tetragonal Au₄MoO₅ (gold molybdenum oxide) in I4̄, No. 82
functional: r²SCAN+U
G: 6 GPa
E-modulus: 16 GPa

Li3In3Ga2Nb4O8 in P-3
functional: r²SCAN
volume: 13.2 Å^3/atom

Ti6PNS13 in R3
functional: HSE06+D3
formation energy per atom: -1.19 eV/atom

triclinic Rb₄Sr₂ZrNbO₇N in P1, No. 1
functional: DD-RSH-CAM with spin-orbit coupling
computed energy gap: 5.63 eV

triclinic Gd₈Si₄O₁₉ in P1, No. 1, (100) facet
functional: r²SCAN
surface energy γ: 0.86 J m⁻²

trigonal Y₂ZrN₃ (yttrium zirconium nitride) in P3̄m1, No. 164
functional: r²SCAN
incompressibility: 200 GPa

orthorhombic HfNb₂C₃ (hafnium niobium carbide) in Immm, No. 71
functional: r²SCAN
formation energy per atom: -0.80 eV/atom

monoclinic ZnPtTe₄ (zinc platinum telluride) in P2/m, No. 10
functional: r²SCAN+D4
incompressibility: 64 GPa